Computed values

Q: What does HSE06-D3(BJ)//r2SCAN+rVV10 give for the reaction RuO3(OH)* + H2 → RuHO2(OH)2* on AlN(0001), with NH2 on three in four of the top Al atoms and NH3 on the rest, carrying the product of N-H* + RuO4 → N-RuO3(OH)* (in-plane cell area 1.00 nm²) (remark: not checked against measurements; other bonds change too; the polar slab has an unscreened field; the reference surface relaxed to a lower form; the surface rearranged as it relaxed)?
A: The reaction energy (from the separated reactants to the adsorbed products) is 0.34 eV.

Task: estimate the a collision-limit estimate on ωB97M(2)//PBE0-D3(BJ) result for the gas-phase reaction TeMe(vinyl) → TeMe + vinyl (remark: not checked against measurements; spin-orbit coupling is treated only roughly).
Answer: log10 of an upper bound on the high-pressure rate constant in s⁻¹ (200 °C) -10.7, log10 of an upper bound on the high-pressure rate constant in s⁻¹ (300 °C) -5.7 and log10 of an upper bound on the high-pressure rate constant in s⁻¹ (400 °C) -2.1

Task: estimate the HISS result for near-interface oxygen vacancy in a-HfO2/a-In3GaZn2O8 (6.4 Å into the amorphous In3GaZn2O8 from interface 1, total charge +1, reaction: H in the O vacancy → the vacancy + H on a nearby anion) (remark: one path at one site in one model; not checked against measurements).
Answer: forward barrier 1.39 eV, reverse barrier 0.74 eV and reaction energy (final less initial state) 0.65 eV

Task: estimate the HSE06 on r2SCAN geometries result for an In atom (neighbours O at 2.06, 2.07, 2.08 and 2.09 Å; H at 1.96 Å; nearest metal Zn at 2.85 Å; 1.96 Å from the defect) at interstitial H (charge 0; as H on metal; nearest metals Zn at 1.7 Å, In at 2.0 Å, Zn at 2.3 Å, In at 2.8 Å and In at 2.9 Å) in a-In-Zn-O (cation ratio In:Zn = 1:2) (remark: a learned potential made the glass; the structure isn't a minimum in HSE06; this form is never the stable one in HSE06).
Answer: net s spin on the atom (in its PAW sphere) -0.010 electrons, net p spin on the atom (in its PAW sphere) 0.001 electrons and net d spin on the atom (in its PAW sphere) 0.022 electrons

Task: estimate the r2SCAN+rVV10 result for the reaction BuCCH → C6H10(HO)* (in which the surface's Si-O bond parts, with what it took from the surface in brackets; BuCCH = 1-hexyne) on amorphous SiO2 with 4.1 OH per nm² (1.45 nm² cell) (remark: one patch of a glass that a learned potential made; the slab has a lower form).
Answer: length of the new C-Si bond in the product 1.80 Å and length of the new C-O bond in the product 1.35 Å

Task: estimate the r2SCAN+rVV10 result for Ta(NtBu)(NEt2)3 adsorbed on Ge(100)-(2×1), with one Cl on each dimer atom (adsorbed without dissociation, 0.39/nm²) (remark: the gap nearly closes, so it's sensitive to the cell and method).
Answer: deformation energy of the surface 0.03 eV, deformation energy of the adsorbate 0.11 eV, interaction energy of the deformed adsorbate and surface -0.89 eV and nonlocal dispersion term of the adsorption energy -0.62 eV

Q: What does rev-vdW-DF2//r2SCAN+rVV10 give for the reaction [C5HF6O2]* + RuO4 → [C5HF6O2]O2RuO2* at a full inhibitor layer of hexafluoroacetylacetone (enol) (bound by Hhfac + NH2* → C5HO2F6* + NH3; 1.7 per nm²), less one molecule per cell, on amorphous Si3N4 with surface densities of 4.3 NH2 and 4.3 NH per nm² (in-plane cell area 1.16 nm²) (remark: not checked against measurements; its edge-sharing tetrahedra may be unusually reactive; one patch of a glass that a learned potential made; the slab has a lower form)?
A: The transition-state energy (relative to the separated reactants) is 0.02 eV, the activation barrier (from the adsorbed state) is 0.66 eV and the reaction energy (from the separated reactants to the adsorbed products) is -1.08 eV.

Q: What does HSE06 (partly with r2SCAN force constants) + T-matrix and Boltzmann transport give for the B vacancy in zinc-blende BP (q = -3, defect density 1×10²⁰ cm⁻³, RTA at 300 K, without phonon-carrier scattering) (remark: the same calculation in r2SCAN missed its lab check on dopants that give free carriers; from a small supercell, whose images affect the defect strongly; a lower structure may have been missed; this charge state may not be the stable one)?
A: The phonon frequency (below which 50% of the heat is carried) is 3.1 THz and the phonon mean free path (below which 50% of the heat is carried) is 950 nm.

Task: estimate the r2SCAN+rVV10 result for an O atom (in HO2; bonded to H and O, and to Hf of the surface) of reacted H2O2 (split into HO2 (on Hf) and H (on O)) on clean m-HfO2(-111) (coverage = 0.76/nm2) (remark: other products may be lower).
Answer: bond length O-H 0.98 Å, bond length O-O 1.48 Å, bond length O-Hf (to the surface) 2.34 Å and height above the adsorbate-free surface's top heavy atom 1.0 Å

Q: What does HSE06-D3(BJ)//r2SCAN+rVV10 with a ωB97M-V cluster correction give for the reaction SiH2Cl2(g) → SiHCl2* + H* (dissociative adsorption) at the two atoms of the upper terrace's last dimer (bare Si and bare Si) on stepped Si(001)-(2×1) with rebonded SB steps, H-terminated except at the reaction site (in-plane supercell area 4.73 nm²) (remark: not checked against measurements)?
A: The adsorption energy before reaction (negative if bound) is -0.41 eV and the reaction energy (from the separated reactants to the product) is -2.50 eV.

Q: What does HSE06-D3(BJ)//r2SCAN+rVV10 give for the reaction Hf(NMe2)4 → HfC8H24N4(H2)* (in which the surface's O-H bond parts, with what it took from the surface in brackets; Hf(NMe2)4 = tetrakis(dimethylamido)hafnium) at a full inhibitor layer of trimethoxy(propyl)silane (bound by Si(nPr)(OMe)3 + H* → SiC5H13O2* + CH4O; 1.6 per nm²) on amorphous Ta2O5 with 4.7 OH per nm² (1.27 nm² cell) (remark: not checked against measurements; one patch of a glass that a learned potential made; the slab has a lower form)?
A: The reaction energy (from the separated reactants to the adsorbed products) is -0.85 eV.

Task: estimate the RPBE//rev-vdW-DF2 result for adsorbed PH on Ni/Si-terminated NiSi(111) (remark: the same calculation in rev-vdW-DF2 missed its lab check).
Answer: formation energy (against PH3(g) and H2(g)) -0.57 eV